Computed values

r2SCAN meta-GGA gives an In atom (bonded to 6 O; 2.87 Å from the defect) at an O vacancy holding two H (charge +2; as one H on metal and a hydroxyl; the missing O was bonded to 2 In and 2 Zn; nearest metals Zn at 1.7 Å, Zn at 1.9 Å, In at 2.9 Å, In at 3.4 Å and Ga at 3.5 Å) in amorphous InGaZnO4 generated with a cooling rate of 270 K/ps (remark: not checked against measurements; a learned potential made the glass; includes a lasting rearrangement of the glass; without the cell's charged background, about 0.2 eV higher per unit of positive charge; with the core hole its sign may differ) an In 1s BE shift (initial state only) vs. mean In BE of the defect-free film of 0.12 eV and an initial-state In 1s core-level binding energy shift relative to the same atom in the defect-free structure of 0.37 eV.